Calculations on Si(001) + 2 B + 1 Si + 3 H (structure 908456) with PBEsol yield an E − E_initial of 0.02 eV.